Simulation summary

r2SCAN meta-GGA gives Ta4Ti3 [P6/mmm] a density of 11.64 g/cm³, a mean distance to the nearest neighbour of 2.708 Å, a lattice constant a of 5.247 Å, a lattice constant c of 5.191 Å and a mean distance from the Ti site to its 4 nearest neighbours of 2.624 Å. M08-HX gives Sc2S2Te [No. 71] ((100) plane strained biaxially by +3%) a theoretical smallest direct gap of 4.637 eV. PET-OMat-S (machine-learned potential) gives Ti6CoCuRh4 [No. 139] (remark: doubtful: the cell and its end members may not have kept one structure) an energy of mixing from Ti3CoRh2 and Ti3CuRh2 in the P4/mmm structure of 11.86 meV/atom. PET-OMat-S (machine-learned potential) gives La2Sn2Te [No. 166] an elastic constant C11 of 63.41 GPa, an elastic constant C12 of 57.15 GPa, an elastic constant C13 of 34.38 GPa, an elastic constant C33 of 61.75 GPa and an elastic constant C44 of 24.99 GPa.